transition-state theory on optB88-vdW//r²SCAN+rVV10 predicts that the reaction Ru(EtCp)2 → C14H17Ru* + H* (by C-H scission; Ru(EtCp)2 = bis(ethylcyclopentadienyl)ruthenium) on pristine W(110) (1.13 nm² cell, gas at 10 Pa) (remark: r2SCAN+rVV10 missed its lab check on sticking probabilities; crowded by its periodic images) has a log10 kr (reverse reaction, kr in s⁻¹) at 250 °C of 4.4 and a base-10 logarithm of the reactive sticking coefficient, 250 °C of 0.0.
transition-state theory on rev-vdW-DF2//r²SCAN+rVV10 gives the reaction [C4H9S]* + Hf(NMe2)4 → NMe2* + [C4H9S]Hf(NMe2)3 (Hf(NMe2)4 = tetrakis(dimethylamido)hafnium) at a full inhibitor layer of butanethiol (bound by BuSH + OH* → C4H9S* + H2O; 3.3 per nm²), less one molecule per cell, on a-HfO2 (6.7 OH/nm²) (1.19 nm² cell, gas at 10 Pa) (remark: not checked against measurements; from a constrained structure, not a true saddle; in the adsorbed product the ligand only bridges to the surface; one patch of a glass that a learned potential made; other bonds change too; the products lie above the transition state; the top may be a constrained point on the way into the layer; with estimated vibrations) a log10 of the net rate per site in s⁻¹ at 150 °C, ignoring competing reactions of -2.7, a log10 of the net rate per site in s⁻¹ at 250 °C, ignoring competing reactions of -2.8 and a log10 of the net rate per site in s⁻¹ at 350 °C, ignoring competing reactions of -2.9.
RPBE on rescaled r²SCAN geometries predicts that an excess chlorine atom in a-Ti37Al27C36 (in one cell, at the highest saddle of the easiest endless path, with nearby atoms Al 2.13, Al 2.28, Ti 2.35 Å away, without zero-point energy) (remark: not checked against measurements; for H in metallic glasses such barriers are mostly above the measured ones; a learned potential made the glass) has a permeation activation energy EP per atom with respect to Cl2 gas of 2.02 eV and an activation barrier for diffusion of 2.52 eV.
DFT-HSE06 gives N on O's site in β-Ga2O3 [C2/m] (on the O site with 3 Ga neighbours at a mean 1.87 Å, net spin 1 μB at charge +2 and 0 μB at charge +1, in a metastable form at charge +2) (remark: one charge would lose its carrier to a band; the host also self-traps holes; from an extrapolated curve; such barriers missed their lab check, and real ones can be far lower) a classical barrier for hole capture at charge state +1 (configuration-coordinate diagram) of 0.35 eV and a hole capture barrier from Marcus theory (initial charge state +1) of 0.35 eV.